First-principles data

MnRh2Sb (I4/mmm) was studied in DFT-HSE06, where its formation energy per atom equals -0.71 eV per atom. Within DFT-r2SCAN, Na2BaNb2O7 (I4/mmm) is found to have a calculated electronic band gap of 2.06 eV. MnPtFe6 (P-6m2) was studied in DFT-PBEsol (remark: doubtful), where its bulk modulus B0 equals 230 GPa. Within DFT-r2SCAN, Fe2NiB (I-4) is found to have a net spin moment of 1.38 μB per atom. Ba3Ca3CdAu4 (Cm) was studied in DFT (LDA), where its volume per atom equals 28.6 Å³ per atom. La2VNiO6 (R-3) (+1% biaxial strain in the (0001) plane) was studied in DFT-HSE06 (remark: not the ground state), where its maximum atom-resolved spin moment equals 1.697 μ_B. Within TASK, GaSe (gallium selenide) (Pnnm) is found to have a median energy of optical transitions of 4.888 eV. Within B1WC, AuCl3 (gold(III) chloride) (P2_1/c) is found to have a calculated electronic band gap of 2.34 eV. Within DFT (LDA), TiTa4Mo (F-43m) is found to have a calculated electronic band gap of 0.00 eV. Ge3Sn2SiN8 (Pm) was studied in DFT (LDA), where its calculated electronic band gap equals 1.54 eV. Sr3Pb5O8 (Cm) was studied in DFT-HSE06, where its length of lattice vector a equals 10.62 angstrom, its b-axis lattice constant equals 9.993 angstrom, its lattice parameter c equals 7.618 angstrom, its density equals 8.072 g/cm3, its average nearest-neighbor distance equals 2.309 angstrom and its β (conventional cell) equals 133.4 deg. Within DFT-r2SCAN, Hf2AlO5 (Cmcm) is found to have a DOS near EF (about ±0.4 eV) of 0.177 states/eV per atom. Within DFT-r2SCAN, CoAl2 (Fm-3m) is found to have a bulk modulus B0 of 127 GPa. BaPdS2O (Cmcm) was studied in r²SCAN+D3(BJ)-ATM, where its DOS near EF (about ±0.2 eV) equals 0.441 states/eV per atom. Within DFT (LDA), Mo3VS7Te (Pm) is found to have a DOS near EF (about ±0.4 eV) of 0.355 states/eV per atom. Ga5Al3P6As2 (Cm) was studied in DFT-PBEsol, where its directionally averaged hole effective mass (harmonic mean) equals 0.232 m_0.